SevenNet-0 (machine-learned potential) predicts that YCo2P2 (P4/nmm) has a shear modulus (Hill average) of 41.25 GPa, a Young's modulus (Hill average) of 114.0 GPa, an elastic constant C11 of 240.8 GPa, an elastic constant C12 of 122.0 GPa, an elastic constant C13 of 122.0 GPa and an elastic constant C33 of 241.5 GPa. TASK predicts that LaFeAl11 (P-1) has a density of states within about 0.4 eV of the Fermi level of 0.397 states/eV per atom. r2SCAN predicts that a neutral Cd-on-Mg antisite (site 1 of 3) in Mg3CdZn3O7 (Cm) (28-atom cell) has a mean outward shift of the defect site's first shell of neighbours of 0.192 Å and a largest shift of a host atom of 0.216 Å. In the lab, undoped BaCrO4 (Pnma) shows a band gap of 2.63 eV. mBEEF predicts that W incorporated on the Cr sublattice in hashemite (BaCrO4) (1 of 8 replaced) has a calculated widest gap near the Fermi level of 3.311 eV and a calculated gap between filled and empty levels of 3.311 eV.